PtZn2Cu (Cmmm) by MS-PBEl -> electronic density of states near the Fermi level (within about 0.2 eV) 0.280 states/eV per atom, mean carrier speed at the Fermi energy 8.582 10⁵ m/s